Simulation summary

Task: estimate the PBE result for tetragonal Li2MnCoAs2 (space group P-4m2, no. 115) (remark: doubtful).
Answer: unit-cell edge length a 3.817 Å, length of lattice vector c 6.254 Å, density 5.059 g/cc, avg. NN distance r_NN 2.502 Å and smallest interatomic separation 2.409 Å

Q: What does PBEsol give for Pd substituting for Co (12-fold site) in Mn2Co21B6 (space group Fm-3m) (1 in 21)?
A: The unit-cell edge length a is 10.32 Å, the average bond length at the dopant site (12 nearest neighbors) is 2.509 Å and the relative change in volume per atom is 1.647 %.

Q: What does PBE give for rhombohedral In4AlN2Sb3 (space group R3m, no. 160)?
A: The unit-cell edge length a is 4.130 Å, the length of lattice vector c is 53.32 Å, the density is 5.563 g/cc, the avg. NN distance r_NN is 2.419 Å and the smallest interatomic separation is 2.159 Å.

Task: estimate the PBEsol result for S substituting for F in wurtzite LiF (space group P63mc) (1 in 18).
Answer: unit-cell edge length a 3.124 Å, length of lattice vector c 4.954 Å, average bond length at the dopant site (4 nearest neighbors) 2.336 Å and relative change in volume per atom 4.915 %

Task: estimate the PBE+D3(BJ) result for hexagonal gallium(II) sulfide (space group P-6m2, no. 187).
Answer: unit-cell edge length a 3.608 Å, length of lattice vector c 15.38 Å, density 3.900 g/cc, avg. NN distance r_NN 2.355 Å and average interlayer spacing 7.690 Å
When GaS (P63/mmc) is measured, the density is 3.86 g/cm³ (298 K).

Q: What does r²SCAN give for a N_O center (site 6 of 8) in monoclinic W2TiMoO8 (space group Cm, no. 8) (x_N = 6.25%)?
A: The unit-cell edge length a is 9.831 Å, the unit cell dimension b is 3.946 Å, the length of lattice vector c is 7.819 Å, the average bond length at the dopant site (3 nearest neighbors) is 1.943 Å and the relative change in volume per atom is 2.276 %.

Task: estimate the PBEsol result for a Ge_N center (site 3 of 3) in orthorhombic Sc4AlN5 (space group Immm, no. 71) (x_Ge = 20%).
Answer: unit-cell edge length a 3.283 Å, unit cell dimension b 4.437 Å, length of lattice vector c 17.47 Å, average bond length at the dopant site (6 nearest neighbors) 2.730 Å and relative change in volume per atom 19.17 %

Task: estimate the PBEsol result for a Ga_Sn center (6-fold site) in monoclinic Sn3Ge2SiN8 (space group C2/m, no. 12) (on 1 of 6 sublattice sites).
Answer: unit-cell edge length a 10.41 Å, unit cell dimension b 6.013 Å, length of lattice vector c 6.038 Å, average bond length at the dopant site (6 nearest neighbors) 2.061 Å and relative change in volume per atom -1.937 %

Task: estimate the PBE+D3(BJ) result for Bi substituting for Pt (next to 1 S, 3 Se and 2 Te) in Pt5S5Se3Te2 (space group Cm) (10% Bi).
Answer: unit-cell edge length a 21.73 Å, unit cell dimension b 3.717 Å, length of lattice vector c 8.475 Å, average bond length at the dopant site (6 nearest neighbors) 2.848 Å and relative change in volume per atom 5.398 %

Task: estimate the PBEsol result for an Al_Fe center (next to 8 Fe and 4 Ni) in tetragonal Fe2CoNi2 (space group I4mm, no. 107) (x_Al = 10%).
Answer: unit-cell edge length a 2.441 Å, length of lattice vector c 18.00 Å, average bond length at the dopant site (12 nearest neighbors) 2.517 Å and relative change in volume per atom 0.507 %

Q: What does PBEsol give for an Al_Si center (site 5 of 5) in monoclinic Ti8Si7Ge (space group P2/m, no. 10) (on 1 of 14 sublattice sites)?
A: The unit-cell edge length a is 7.597 Å, the unit cell dimension b is 3.649 Å, the length of lattice vector c is 8.288 Å, the average bond length at the dopant site (12 nearest neighbors) is 2.737 Å and the relative change in volume per atom is 0.331 %.

Q: What does PBE give for tiemannite (mercuric selenide)?
A: The unit-cell edge length a is 6.266 Å, the density is 7.547 g/cc, the avg. NN distance r_NN is 2.713 Å and the smallest interatomic separation is 2.713 Å.
In experiments on HgSe (F-43m), a = 6.08 Å (zincblende) and the density is 8.266 g/cm³ (tiemannite).

Q: What does PBE+D3(BJ) give for hexagonal WMoSe4 (space group P-6m2, no. 187) ((0001) biaxial strain, ε_∥ = -1.6%)?
A: The unit-cell edge length a is 3.227 Å and the length of lattice vector c is 12.84 Å.

Q: What does PBEsol give for a Zn_Ga center in CaF2-type PtGa2 (on 1 of 16 sublattice sites)?
A: The unit-cell edge length a is 5.926 Å, the average bond length at the dopant site (4 nearest neighbors) is 2.593 Å and the relative change in volume per atom is -0.220 %.

Task: estimate the r2SCAN+D3(BJ) result for a Bi_Te center (next to 3 Ta) in trigonal TaWSe2Te2 (space group P3m1, no. 156) (on 1 of 8 sublattice sites).
Answer: unit-cell edge length a 3.447 Å, length of lattice vector c 13.80 Å, average bond length at the dopant site (3 nearest neighbors) 3.007 Å and relative change in volume per atom -0.664 %

Q: What does PBEsol give for orthorhombic SrHfSb2Te2 (space group Pmm2, no. 25) (with -0.75% equibiaxial strain parallel to (100) in the ordered crystal's frame)?
A: The unit-cell edge length a is 4.193 Å, the unit cell dimension b is 4.242 Å and the length of lattice vector c is 9.208 Å.